{"compound": "Hf3InTi", "space_group": "Cmcm", "system": "Ta substitutional on Hf (Ta_{Hf}) (site 2 of 3), doped with 3.33% tantalum", "method": "DFT (PBEsol)", "average DOS within approximately ±0.4 eV of the Fermi level [states/eV per atom]": 0.999}
{"compound": "Ag2BaF2SrTe2", "space_group": "P4mm", "system": "H substitutional on F (H_{F}), 1 of 8 replaced", "method": "PET-MAD-S 1.6 (machine-learned potential)", "substitutional energy [eV]": 5.4}
{"compound": "Ga2PdSrZn", "space_group": "I-4m2", "method": "hybrid DFT (HSE06)", "remark": "doubtful: it includes the strain energy of another functional's geometry", "ΔEf [eV per atom]": -0.6}
{"compound": "Cd4MnSe4Te", "space_group": "I-4", "system": "I substitutional on Te (I_{Te}), 1 of 4 replaced", "method": "r2SCAN+rVV10", "remark": "doubtful: the moment doesn't fit the electron count, so bands are partly filled on this k-mesh", "total magnetic moment per cell [Bohr magnetons]": 19.25, "maximum local spin moment [Bohr magnetons]": 4.413}
{"compound": "DySe", "system": "(001) film, about 12 Å thick", "method": "DFT (PBEsol)", "length of lattice vector a [Å]": 4.072, "average nearest-neighbor distance ⟨dNN⟩ [Å]": 2.805, "geometric thickness (center to center of the outermost atoms) [Å]": 8.830}
{"compound": "PtY6Zn5", "space_group": "Cmmm", "method": "HSE12s", "calculated Eg [eV]": 0.0}
{"compound": "AlO4Pt", "space_group": "I41md", "system": "neutral Al-site vacancy (V_{Al}), simulation box of 24 atoms", "method": "DFT (r2SCAN)", "average DOS within approximately ±0.4 eV of the Fermi level [states/eV per atom]": 0.594}
{"compound": "Cu2IrMg3", "space_group": "P-3m1", "system": "(10-10) slab, 11.4 Å thick layer", "method": "DFT (r2SCAN)", "surface energy γ [J m⁻²]": 1.6}
{"compound": "I5Na4Rb", "space_group": "C2/m", "system": "neutral I-on-Na antisite defect (I_{Na}) (site 1 of 2), 30-atom supercell, referenced to the pure elements", "method": "DFT-LDA", "remark": "doubtful: it includes the strain energy of another functional's geometry", "ΔEf [eV]": 2.5}
{"compound": "BaFe2O6Sr", "space_group": "P4/mmm", "method": "DFT (r2SCAN)", "length of lattice vector a [Å]": 3.887, "c-axis length [Å]": 7.765}
{"compound": "Ba2CePtO6", "space_group": "Fm-3m", "method": "DD-PBE0", "calculated largest Eg near the Fermi energy [eV]": 3.094, "calculated energy separation between the highest filled and lowest empty states [eV]": 3.094}
{"compound": "Ag2AuC6Na3", "space_group": "C2/m", "method": "DFT-LDA", "volume [Å³/atom]": 17}
{"compound": "BaMo2F8", "space_group": "Immm", "method": "hybrid DFT (HSE06)", "remark": "not the ground state", "ΔEf [eV per atom]": -2.9}
{"compound": "FOSm", "space_group": "Pnma", "system": "(001) slab, 6.8 Å thick layer", "method": "DFT (r2SCAN)", "remark": "doubtful: the cell isn't fully relaxed", "maximum local spin moment [Bohr magnetons]": 4.915}
{"compound": "PdAuAg4", "space_group": "C2/m", "system": "neutral Au-on-Pd antisite, 36-atom cell, from the pure elements", "method": "DFT (PBEsol)", "ΔEf [eV]": 0.1}
{"compound": "Y3Ni2Si2", "space_group": "Immm", "system": "(010) surface, 6.1 Å film", "method": "DFT (PBEsol)", "surface energy γ [J m⁻²]": 1.6}
{"compound": "MoV3W3", "space_group": "P-1", "system": "(001) slab, 12.1 Å thick layer", "method": "DFT (PBEsol)", "average DOS within approximately ±0.2 eV of the Fermi level [states/eV per atom]": 0.815}
{"compound": "hcp Ag", "space_group": "P63/mmc", "system": "Ta at a substitutional site (Ta_{Ag}), 1 of 36 replaced", "method": "MS0", "average DOS within approximately ±0.4 eV of the Fermi level [states/eV per atom]": 0.360}
{"compound": "CSi", "space_group": "Cm", "system": "P substitutional on Si (P_{Si}) (site 7 of 7), doped with 14.3% phosphorus", "method": "DFT (PBEsol)", "average DOS within approximately ±0.4 eV of the Fermi level [states/eV per atom]": 0.094}
{"compound": "Ba4P2Pd", "space_group": "I-42d", "system": "Cu substitutional on Pd (Cu_{Pd}), 1 of 4 replaced", "method": "r2SCAN+rVV10", "remark": "doubtful", "substitutional energy [eV]": 1.4}
{"compound": "HfMoPt4Si6", "space_group": "Pm", "system": "neutral Pt-site vacancy (V_{Pt}) (site 1 of 4), 24-atom supercell, referenced to the pure elements", "method": "DFT-LDA", "remark": "doubtful: it includes the strain energy of another functional's geometry", "ΔEf [eV]": 3.2}
{"compound": "Mo6NbV", "space_group": "P4/mmm", "system": "Ti substitutional on Nb (Ti_{Nb}), 1 of 4 replaced", "method": "DFT (r2SCAN)", "length of lattice vector a [Å]": 4.443, "c-axis length [Å]": 6.287, "⟨dNN⟩ (dopant site, 8-fold coordination) [Å]": 2.735, "relative change in volume per atom [%]": -0.439}
{"compound": "Mg4Cu2Zn", "space_group": "R-3m", "method": "N12", "volume [Å³/atom]": 17}
{"compound": "InBi2Te4", "space_group": "R-3m", "method": "HSE06+D3(BJ)", "average DOS within approximately ±0.4 eV of the Fermi level [states/eV per atom]": 0.308}